At the HSE level, Ba3La (space group Fm-3m) shows a V/N of 57 Å^3/atom.
At the HSE level, SnAuPdSc (space group No. 216) shows a V/N of 18 Å^3/atom.